DFT results

Within PBEsol+SOC, U₃FePt₂Ga₃ in P6̄ (remark: doubtful) is found to have an electronic density of states near the Fermi level (within about 0.4 eV) of 1.552 states/eV per atom, a maximum atom-resolved spin moment of 1.368 μB, a maximum absolute local orbital moment of 1.391 μB and a mixing enthalpy with respect to P6̄2m UPtGa and P6̄2m UFeGa of -15.82 meV per atom.
Within HSE06, Zn replacing Ga (site 1 of 3) in Ba₂AgGa₄Ge₃ in C222 (1/12 substitution) is found to have an electronic density of states near the Fermi level (within about 0.4 eV) of 0.278 states/eV per atom.
TaIr₂RuSi₂ in I4mm was studied in LDA (remark: doubtful: the average over energy may be far from the value at the Fermi level itself, and can even change the other way), where its electronic density of states near the Fermi level (within about 0.4 eV) equals 0.298 states/eV per atom.
Co replacing Ru in NbRuNiAl in I4̄m2 (1/8 substitution) was studied in PBEsol, where its electronic density of states near the Fermi level (within about 0.4 eV) equals 0.721 states/eV per atom, its spin polarisation of the electronic states near the Fermi level equals 0.69 %, its M_tot per cell equals 0.550 μB and its maximum atom-resolved spin moment equals 0.307 μB.
A neutral Se-on-Sb antisite defect (next to 1 S) in Sb₆S₂Se₂Te₅ in P1̄ (30 atoms/cell) was studied in HSE06+D3(BJ), where its electronic density of states near the Fermi level (within about 0.4 eV) equals 0.121 states/eV per atom.
Within PBEsol, Fe replacing Co (site 2 of 2) in Co₄Pt₅Cu in P4/mmm (12.5% Fe-doped) is found to have an electronic density of states near the Fermi level (within about 0.4 eV) of 1.007 states/eV per atom, a spin polarisation of the electronic states near the Fermi level of -44.99 %, a M_tot per cell of 19.18 μB and a maximum atom-resolved spin moment of 2.995 μB.
A neutral missing Cu atom in Ca₂IrCuN in P4/mmm (30 atoms/cell) was studied in PBEsol, where its electronic density of states near the Fermi level (within about 0.4 eV) equals 0.382 states/eV per atom.
Within r2SCAN+D3(BJ)-ATM, La₅PSe₄ in I4/mmm is found to have an electronic density of states near the Fermi level (within about 0.4 eV) of 0.512 states/eV per atom.
NbWSe₃Te in P3m1 was studied in r2SCAN, where its electronic density of states near the Fermi level (within about 0.4 eV) equals 0.472 states/eV per atom.
A neutral Cu-on-Zn antisite (next to 7 Cu and 1 Ni) in NiCu2Zn3 in P-3m1 (36-atom cell) was studied in HSE12s, where its electronic density of states near the Fermi level (within about 0.4 eV) equals 0.265 states/eV per atom.
Within LDA, Sc4TeSe in P21/m is found to have an electronic density of states near the Fermi level (within about 0.4 eV) of 1.018 states/eV per atom.
Within r2SCAN+SOC, Bi replacing Sn in SnTe₃ in P4/mmm (1/8 substitution) is found to have an electronic density of states near the Fermi level (within about 0.4 eV) of 0.442 states/eV per atom.